{"compound": "marcasite FeTe2", "space_group": "Pnnm", "system": "neutral Fe vacancy, 24-atom cell, Te-rich", "method": "GGA-PBEsol", "formation energy [eV]": 0.68}